DFT results

Within MACE-MPA-0 (machine-learned potential), InNiPd₂ in P4/mmm, tetragonal is found to have a Voigt–Reuss–Hill shear modulus of 52.70 GPa, an isotropic Young's modulus in the Voigt–Reuss–Hill (VRH) scheme of 139.1 GPa, an elastic constant C11 of 178.4 GPa, an elastic constant C12 of 100.2 GPa, an elastic constant C13 of 109.6 GPa and an elastic constant C33 of 164.2 GPa.